Simulation summary

With PBEsol, we obtain for tetragonal CuAl₃N₂S₂ [P4̄m2] a volume of 13.8 Å³/atom. With PBEsol, we obtain for tetragonal KZn₂AlO₄ [I4̄2m] (remark: without LO-TO splitting) a highest zone-center phonon frequency of 713 cm-1. With HSE06, we obtain for cubic Pd₂Si [Fm3̄m] (remark: doubtful: it includes the strain energy of another functional's geometry) a formation energy of -0.74 eV/atom. Experimentally, Pd2Si (P-62m) has a formation enthalpy of -240 kJ/mol (298 K). With PBEsol+DMFT, we obtain for PdAgO2 [Pmmm] (+2% biaxial strain in the (001) plane, other dimensions held) a largest lasting moment of a d shell in the paramagnet of 0.024 μB, a largest instantaneous moment of a d shell of 0.874 μB and a mass enhancement of the quasiparticles of 1.019. Calculations on MgAgAs-type TiPtGe (+1.6% (001) biaxial strain, out-of-plane dimension fixed) with PET-OMat-S (machine-learned potential) yield a lowest optical phonon at the zone centre (negative if imaginary) of 176.0 cm⁻¹. Calculations on trigonal Li₃F₂Cl [P3̄m1] with PBEsol yield a volume of 10.7 Å³/atom. Calculations on rhombohedral Re₄S₄Te₃Se [R3m] (+1% equibiaxial strain in (0001)) with PBEsol yield a lowest optical phonon at the zone centre (negative if imaginary) of 86.84 cm⁻¹. Calculations on orthorhombic PdNi₂AgSn₂ [Cmmm] (+1.6% equibiaxial strain in (100)) with PET-OMat-S (machine-learned potential) (remark: without LO-TO splitting) yield a highest zone-center phonon frequency of 225 cm-1. With r²SCAN, we obtain for LuVN2 [P63/mmc] (on the lattice of LuNbN2) a lowest optical phonon at the zone centre (negative if imaginary) of 63.15 cm⁻¹. With r²SCAN, we obtain for monoclinic InGa₂PAs₂ [Cm] a lowest optical phonon at the zone centre (negative if imaginary) of 66.23 cm⁻¹, a mean lattice thermal conductivity at 300 K of 21.64 W/(m K) and a mean lattice thermal conductivity at 300 K with a single isotope of each element of 21.84 W/(m K). Calculations on CdHg3Te4 [R3m] (at 0.5 GPa) with HSE06 yield a volume of 34.9 Å³/atom. With r²SCAN, we obtain for hexagonal Sr₂NCl [P6₃/mmc] (lattice fixed to that of Ca₂NCl) a mean distance to the nearest neighbour of 2.587 Å and a mean distance from the Sr site to its 3 nearest neighbours of 2.481 Å.